Simulation summary

r²SCAN run on AgBi2Pd9 (P4/mmm) (remark: metallic, and in good metals electrons carry most of the heat) finished: bulk over shear modulus = 3.75, longitudinal sound speed = 4.02 km/s, transverse sound speed = 1.78 km/s, mean sound speed = 2.01 km/s, Debye temperature = 235 K, minimum lattice thermal conductivity = 0.65 W/(m K)